CrB-type scandium monosilicide [#63] by DFT (PBEsol) -> mean atomic volume 17.6 Å^3/atom
Fr3CsPt2H4 [#38] by MS2 -> mean atomic volume 26.4 Å^3/atom